First-principles data

According to DFT-r2SCAN, Sr3HfRuO7 [I4mm] (remark: has imaginary modes; may be too low, without LO-TO splitting) has a highest phonon frequency of 930 cm-1.
At the DFT-r2SCAN level, In6S7 [P21/m, #11] (temp. 300 K) shows a cubic forces at classical thermal displacements percent of harmonic of 19, a four phonon percent of heat carrying phonons scattering of 17 and a tunnelling percent of conductivity of 41.
According to HSE06 + spin-orbit coupling, free carriers (electrons) in Ca2O8Zr3 [C2/m, #12] has a highest power factor over relaxation time (300 K) of 5.5 ×10¹⁰ W/(m K² s), a highest power factor over relaxation time (600 K) of 17 ×10¹⁰ W/(m K² s) and a highest power factor over relaxation time (900 K) of 30 ×10¹⁰ W/(m K² s).
At the DFT-r2SCAN level, Heusler HfPd2Sn (remark: has imaginary modes) shows a most imaginary phonon frequency of -24 cm-1 and a highest phonon frequency of 168 cm-1.
At the r2SCAN+U level, CrO6TaZr [P42nm, #102] shows a highest mode slope of 4.6 cm-1/GPa, a highest mode Gruneisen parameter of 1.23, a least Gruneisen parameter of modes from 50 cm-1 of -6.4 and a bulk modulus of 222 GPa.
According to r2SCAN + spin-orbit coupling, Pt2CuAl [P4/mmm] (remark: The undoped crystal's own electrons and holes change the coefficient by 10 μV/K or more up to 10²¹ per cm³ at 300 K, up to 10²¹ at 600 K and up to 10²¹ at 900 K, and the second set's often at heavier doping and lower temperature too. Those values hang on the overlap, and on giving electrons and holes the same relaxation time) has a undoped carriers of each sign (300 K) of 2e+21 per cm³, a undoped carriers of each sign (600 K) of 2e+21 per cm³ and a undoped carriers of each sign (900 K) of 2.1e+21 per cm³.
According to PBEsol + spin-orbit coupling, AuY [Cmcm, #63] has a plasma energy of 3.5 eV, a root mean square Fermi speed of 0.40 ×10⁶ m/s, a coupling weighted logarithmic mean phonon energy of 10 meV, a coupling weighted root mean square phonon energy of 13 meV, a lambda times mean square phonon energy of 58 meV² and a phonon energy below which half of lambda lies of 11 meV.
At the DFT-r2SCAN level, Hg2S3Zn [Cmc21, #36] shows an isochoric specific heat at 298 K of 0.247 J/(g K).
According to DFT-r2SCAN, HfMgO6W [P42nm, #102] has a vibrational free energy (50 K) of 70 meV/atom, a vibrational free energy (100 K) of 69 meV/atom, a vibrational free energy (200 K) of 60 meV/atom, a vibrational free energy (298 K) of 45 meV/atom, a vibrational free energy (600 K) of -37 meV/atom and a vibrational free energy (1000 K) of -202 meV/atom.
According to DFT-r2SCAN, NbPtGa [F-43m] has a strongest Raman line of 189 cm-1, a strongest Raman line percent of area of 63, a strongest Raman line efficiency of 18000 ×10⁻⁹ per cm per sr, a total Raman efficiency of 29000 ×10⁻⁹ per cm per sr and a mean electronic permittivity of 22.91.
According to r2SCAN+rVV10, CuInMnSe3 [Cm, #8] has a mean phonon frequency (Cu) of 116 cm-1, a mean phonon frequency (Mn) of 162 cm-1, a mean phonon frequency (In) of 122 cm-1 and a mean phonon frequency (Se) of 152 cm-1.
At the DFT-r2SCAN level, Lu2S3 [R-3c, #167] shows a static dielectric constant of 15.
According to DFT-PBEsol, FeNi5 [Cmmm] has a current weighted mean free path at 300 K of 70 nm and a currents spin polarisation towards the majority of 89 %.
At the r2SCAN+rVV10 level, FH6NaO6Te [R3, #146] shows a vibrational free energy (50 K) of 163 meV/atom, a vibrational free energy (100 K) of 161 meV/atom, a vibrational free energy (200 K) of 155 meV/atom, a vibrational free energy (298 K) of 144 meV/atom, a vibrational free energy (600 K) of 83 meV/atom and a vibrational free energy (1000 K) of -41 meV/atom.
According to DFT-r2SCAN, IrSeSi [P21/c, #14] has a highest polar longitudinal frequency of 477 cm-1.
At the DFT-r2SCAN level, O13P4Y2 [C2221, #20] shows a strongest Raman line of 1182 cm-1, a strongest Raman line percent of area of 18, a strongest Raman line efficiency of 33 ×10⁻⁹ per cm per sr, a total Raman efficiency of 180 ×10⁻⁹ per cm per sr and a mean electronic permittivity of 2.62.